a-HfO₂ (6.7 OH/nm²), HfCl4 adsorbed on a full inhibitor layer of pinacolborane (bound by HBpin + H* → BC6H12O2* + H2; 3.3 per nm²), in-plane cell area 1.19 nm², pressure of the gas 10 Pa by transition-state theory on optB88-vdW//r2SCAN+rVV10 (remark: not checked against measurements; one patch of a glass that a learned potential made; with estimated vibrations) => log10(equilibrium coverage) of the molecularly adsorbed species at 250 °C, as a fraction of sites and with reactions neglected -7.8